When Si3H8 adsorbed on Co/Si-terminated CoSi(100) precovered with 8.5 Cl per nm² (1.17 nm² cell) is calculated with rev-vdW-DF2 (remark: the surface itself rearranges; it may split as it lands), the maximum Si-H bond length within the adsorbate is 1.50 Å and the Si-Si bond length of the adsorbed species is 2.35 Å.